Calculated properties

We ran r2SCAN on substitutionally Mo-doped MgZnO2 (Pmc21, 12.5% of Mg sites, 2.6×10²¹ cm⁻³) (ordered alloy, periodic array of neutral dopants, at the undoped r2SCAN lattice, lowest competing form, site symmetry 1) (remark: not checked against measurements) and found that its total-energy difference relative to the preferred form with 1 site symmetry is 0.11 eV, its mean bond distance between the molybdenum atom and its first neighbours is 2.106 angstrom, its distance from Mo to its closest neighboring atom is 1.989 angstrom, its largest distance from Mo to a nearest neighbor is 2.295 angstrom, its Mo offset from the regular lattice position is 0.38 angstrom and its magnetic moment per impurity atom is 3.82 μ_B.